DFT results

DFT-r2SCAN gives Mg$_2$ZnTeO$_6$ (R3, no. 146) a root-mean-square displacement of Mg along one axis at 0 K of 0.049 Å, a root-mean-square displacement of Zn along one axis at 0 K of 0.043 Å, a root-mean-square displacement of Te along one axis at 0 K of 0.028 Å and a root-mean-square displacement of O along one axis at 0 K of 0.053 Å.
r²SCAN+rVV10 gives BaAu$_2$GeSe$_4$ (I222, no. 23) an ω$_{max}$ of 280 cm⁻¹, a highest LO phonon frequency at Γ of 280 cm⁻¹, a centroid of the phonon DOS of 125 cm⁻¹, a Debye characteristic temperature from the first moment of the phonon spectrum of 240 K, a width of the widest forbidden frequency range between phonon bands of 33 cm⁻¹ and a zero-point vibrational energy (ZPVE) of 23.2 meV atom⁻¹.